Simulation summary

Q: What does LAK on r2SCAN geometries give for an In atom (bonded to 6 O; 2.86 Å from the defect) at interstitial H (charge -1; as a hydroxyl; nearest metals Ga at 2.3 Å, Ga at 2.3 Å, Ga at 2.7 Å, In at 2.8 Å and In at 2.9 Å) in amorphous indium gallium zinc oxide with an atomic ratio of In:Ga:Zn = 2:3:1 (remark: such values missed their lab check, which had only other elements; a learned potential made the glass; metals trap two of the electrons, and in HSE06 such forms are almost never as stable as charge +1)?
A: The quadrupole coupling C_Q of ¹¹⁵In is -160 MHz.

Q: What does r2SCAN give for an In atom (bonded to 6 O at 2.07 to 2.30 Å) in amorphous indium zinc oxide with an atomic In:Zn ratio of 2:1 (defect-free, quenched sample 6) (remark: such values missed their lab check, which had only other elements; a learned potential made the glass; the sign means little, as η is near 1)?
A: The quadrupole coupling C_Q of ¹¹⁵In is 143 MHz and the field-gradient asymmetry η is 0.95.

Task: estimate the HSE06 on r2SCAN geometries result for an In atom (bonded to 6 O at 2.11 to 2.36 Å) in amorphous indium gallium oxide with an atomic In:Ga ratio of 2:1 (defect-free, quenched sample 7) (remark: such values missed their lab check, which had only other elements; a learned potential made the glass).
Answer: quadrupole coupling C_Q of ¹¹⁵In 244 MHz

Q: What does HSE06 on r2SCAN geometries give for an In atom (bonded to 5 O; to 6 O without the defect; 3.59 Å from the defect) at an O vacancy with one H 3.5 Å away (charge -1; as H on metal; the missing O was bonded to 1 Ga and 3 Zn; the metals nearest to the vacant site are Zn at 1.5 Å, Ga at 1.7 Å, Zn at 2.0 Å, In at 3.3 Å and Ga at 3.5 Å) in amorphous indium gallium zinc oxide with an atomic ratio of In:Ga:Zn = 3:2:1 (remark: such values missed their lab check, which had only other elements; a learned potential made the glass; metals trap two of the electrons, and in HSE06 such forms are almost never as stable as charge +1; the sign means little, as η is near 1)?
A: The quadrupole coupling C_Q of ¹¹⁵In is -371 MHz.